Computed values

NiZr2AsP (#194), (11-20) surface, 5.7 Å slab by HSE12 (remark: doubtful: it includes the strain energy of another functional's geometry) → surface energy 1.93 J/m²
Zn2Pd3Pt2 (#12), (100) surface, 4.4 Å slab by HSE06 (remark: doubtful: it includes the strain energy of another functional's geometry) → surface energy 1.65 J/m²
Cu2PdPt (#225), (110) surface, 8.4 Å slab by HSE06 (remark: doubtful: it includes the strain energy of another functional's geometry) → surface energy 1.52 J/m²
SrHOCl (#186), (11-20) surface, 10.3 Å slab by HISS (remark: doubtful: it includes the strain energy of another functional's geometry) → surface energy 0.46 J/m²
SrLa7 (Immm), (100) surface, 5.5 Å film by PET-OMAD-S (machine-learned potential) → surface energy 0.66 J/m²
Ta5Pt (C2/m), (100) surface, 19.3 Å film by SG4 (remark: doubtful: it includes the strain energy of another functional's geometry) → surface energy 3.70 J/m²
cesium nonachlorodibismuthate (#150), (0001) surface, 9.4 Å slab by N12-SX (remark: doubtful: it includes the strain energy of another functional's geometry) → surface energy 0.04 J/m²
MnMoAs (#216), (110) surface, 5.9 Å slab by PET-OMat-S (machine-learned potential) → surface energy 1.84 J/m²